Calculated properties

gaseous CFBr2I⁺ (doublet, cation of: dibromofluoroiodomethane) was studied in ωB97X-D3(BJ), where its net Hirshfeld charge on the C atom equals 0.06 e, its net Hirshfeld charge on the F atom equals -0.01 e, its min. signed Hirshfeld charge on one Br atom equals 0.16 e, its maximum Br partial atomic charge (Hirshfeld) equals 0.27 e, its net Hirshfeld charge on the I atom equals 0.51 e and its unpaired spin population on carbon from Hirshfeld analysis equals 0.02.
Within ωB97X-D3(BJ), gaseous CBrI2⁻ (singlet, anion of: bromodiiodomethyl radical) is found to have a net Hirshfeld charge on the C atom of -0.26 e, a net Hirshfeld charge on the Br atom of -0.23 e and a Hirshfeld charge per I atom of -0.25 e.